1. EuBe(BF4)F3 in R3m: r²SCAN (remark: the magnetic order is undecided) total magnetic moment per atom 0.7 μB/atom
2. RbAu2Br3 in Imm2: r2SCAN+rVV10 total magnetic moment per atom 0.0 μB/atom
3. Fe2SbTe3 in Pm: r²SCAN total magnetic moment per atom 0.0 μB/atom
4. Cu3PSe4 in Pmn21: r2SCAN+D3 total magnetic moment per atom 0.0 μB/atom
5. LiMgSn in P-62m: GGA-PBE total magnetic moment per atom 0.0 μB/atom
6. BiAl2AsO6 in P-3: r2SCAN+rVV10 total magnetic moment per atom 0.0 μB/atom
7. LiV2O4 in P2/m: r²SCAN total magnetic moment per atom 0.4 μB/atom
8. Th2CBiN in Cmme: r²SCAN total magnetic moment per atom 0.0 μB/atom
9. VWC2 in R3m: r²SCAN (remark: the magnetic order is undecided) total magnetic moment per atom 0.0 μB/atom
10. RaMnO(BO3) in P21/m: r2SCAN+U+rVV10 (remark: the magnetic order is undecided) total magnetic moment per atom 0.6 μB/atom
11. high-temperature tetragonal NbO(PO4): GGA-PBE total magnetic moment per atom 0.0 μB/atom
12. La3TiBi5 in P63/mcm: GGA-PBE total magnetic moment per atom 0.0 μB/atom
13. Sr4OBr6 in P63mc: r2SCAN+rVV10 total magnetic moment per atom 0.0 μB/atom
14. Na2Ca2O3 in I41md: GGA-PBE total magnetic moment per atom 0.0 μB/atom
15. CoO in C2221: r2SCAN+U total magnetic moment per atom 0.0 μB/atom
16. P4N4Br8 in I-4: r2SCAN+rVV10 total magnetic moment per atom 0.0 μB/atom